{"formula": "quartz (silica)", "sg": "P3₂21", "case": "Hf_Si-F_O, charge 0, spin 1/2, about C1 symmetry, nucleus: F with 1 Hf at 1.99 Å and 1 Si at 2.18 Å, part of the defect, 2.18 Å from the atom with the most spin", "xc": "HSE06", "remark": "this charge is never the stable one", "Voronoi spin population of the atom [electrons]": 0.131, "s-orbital spin population in the atom's PAW sphere [electrons]": 0.005, "p-orbital spin population in the atom's PAW sphere [electrons]": 0.088}
{"formula": "W2N", "sg": "I41/amd", "case": "free-standing 0.93 nm diameter [100] nanowire, 24 atoms per repeat, as W16N8, 300 K, current along the wire", "xc": "r²SCAN", "remark": "not checked against measurements", "ballistic conductance at E − EF = -0.2 eV [G₀]": 4.44, "ballistic conductance at E − EF = -0.1 eV [G₀]": 3.99, "ballistic conductance at E − EF = +0.1 eV [G₀]": 4.88, "ballistic conductance at E − EF = +0.2 eV [G₀]": 5.33}
{"formula": "near-interfacial As DB backed by one Al and two Ga in the Al₂O₃/GaAs(001) heterostructure (As-terminated substrate)", "case": "1.0 Å into the GaAs from interface 2, the lower As-terminated (001) face of GaAs against Al2O3, total charge 0, reaction: As-H + H2O → As-OH + H2", "xc": "RPBE", "remark": "one path at one site in one model; not checked against measurements", "ΔE = E_final − E_initial [eV]": -0.31}
{"formula": "cobalt disilicide", "sg": "Fm3̄m", "case": "random substitution of silicon by indium, 4% of Si sites, equivalent to 2.9 per 100 total lattice sites", "xc": "r2SCAN on PBEsol geometries", "g(EF), electronic density of states per atom at the Fermi level [states/(eV atom)]": 0.36}
{"formula": "Ru on the Ti sublattice at the (131) twin in C54 TiSi₂", "case": "areal solute density 2.74 atoms/nm², lattice parameters ordered a < b < c", "xc": "r²SCAN", "minimum Ru-Si distance [Å]": 2.42, "Bader partial charge on the Ru solute [e]": -0.87, "extra boundary-normal displacement of the grains compared with the clean boundary (positive = expansion) [Å]": 0.06}
{"formula": "Mo₃Al", "sg": "Pm3̄n", "case": "vacancy-mediated migration of Mn, occupying the Mo lattice site, associated with a missing Mo atom", "xc": "RPBE on r2SCAN geometries", "remark": "not checked against measurements", "binding energy of the solute–vacancy pair (positive values mean binding) [eV]": 0.15}
{"formula": "fluorinated r-GeO₂(110) with 5.6 terminal F and 5.6 μ-F per nm²", "case": "etch step *GeF2 + *O + HF(g) + H2O(g) → *GeF2-F + *O-H + H2O(g) (HF splitting its H-F bond over GeF2 and O, with H2O as the proton's relay), initial Ge coordination: O at 1.84, O at 1.84, O at 1.86, O at 1.86, F at 1.92, F at 1.92 Å, lateral cell area 1.07 nm²", "xc": "r2SCAN+rVV10", "remark": "sensitive to the slab's thickness", "highest occupied level of the slab relative to the vacuum level before reaction [eV]": -9.76, "slab LUMO energy vs. vacuum before the reaction step [eV]": -7.01}
{"formula": "a-InZnO (In:Zn = 1:5)", "case": "O atom (neighbours Zn at 1.90 Å (which has 4 O), Zn at 1.92 Å (4 O), Zn at 2.00 Å (3 O), Zn at 2.00 Å (4 O); 2.61 Å from the defect) at an O vacancy (charge 0; the missing O was bonded to 4 Zn; nearest metals Zn at 1.6 Å, Zn at 1.7 Å, Zn at 1.8 Å, Zn at 2.5 Å and In at 3.0 Å)", "xc": "r²SCAN", "remark": "not checked against measurements; a learned potential made the glass; it may ionize in a larger cell; with the core hole its sign may differ", "ΔEB(O 1s, initial state) with respect to the pristine-film O average [eV]": 0.15, "initial-state O 1s core-level binding energy shift relative to the same atom in the defect-free structure [eV]": 0.33}